Calculated properties

compound; case; method; remark; initial-state O 1s binding energy relative to the average for oxygen in the defect-free film [eV]; O 1s BE shift (initial state only, same atom, defective minus pristine) [eV]
InGaZnO₄ (amorphous, low density, 5.24 g/cm³); "O atom (bonded to 1 In and 2 Ga; 2.78 Å from the defect) at an O vacancy holding two H (charge +2; as one H on metal and a hydroxyl; the missing O was bonded to 2 Ga and 1 Zn; nearest metals Ga at 1.8 Å, Zn at 2.0 Å, Ga at 2.7 Å, Zn at 3.1 Å and Zn at 3.6 Å)"; r²SCAN; "not checked against measurements; a learned potential made the glass; without the cell's charged background, about 0.2 eV higher per unit of positive charge; with the core hole its sign may differ"; 0.08; 0.10